DFT results

1. ZnNa2GeO4 [Pc], element: Na: DFT-r2SCAN sodium binding energy (weakest-bound atom) 4.73 eV, deinsertion voltage for the most easily removed sodium atom 4.73 V, negative of the relaxation volume of the lowest-energy Na vacancy -2.2 Å^3, ΔM_tot of the cell on removal of one Na atom 1 μB, initial Na extraction voltage 4.73 V
2. ilmenite-type sodium metaniobate [R-3], element: Na: DFT-r2SCAN sodium binding energy (weakest-bound atom) 5.60 eV, deinsertion voltage for the most easily removed sodium atom 5.60 V, negative of the relaxation volume of the lowest-energy Na vacancy -8.4 Å^3, ΔM_tot of the cell on removal of one Na atom 1 μB, initial Na extraction voltage 5.60 V
3. Na2SiP2O8 [P-3], element: Na: DFT-r2SCAN sodium binding energy (weakest-bound atom) 4.80 eV, deinsertion voltage for the most easily removed sodium atom 4.80 V, negative of the relaxation volume of the lowest-energy Na vacancy 20.6 Å^3, ΔM_tot of the cell on removal of one Na atom 1 μB
4. Cd3Na14Sb4O20 [P-1], element: Na: DFT-r2SCAN sodium binding energy (weakest-bound atom) 1.78 eV, deinsertion voltage for the most easily removed sodium atom 1.78 V, negative of the relaxation volume of the lowest-energy Na vacancy 13.0 Å^3, ΔM_tot of the cell on removal of one Na atom 1 μB, initial Na extraction voltage 1.78 V
5. Na3Ga2P2O8F3 [Cmcm], element: Na: DFT-r2SCAN sodium binding energy (weakest-bound atom) 5.09 eV, deinsertion voltage for the most easily removed sodium atom 5.09 V, negative of the relaxation volume of the lowest-energy Na vacancy 0.1 Å^3, ΔM_tot of the cell on removal of one Na atom 0.99 μB, initial Na extraction voltage 5.09 V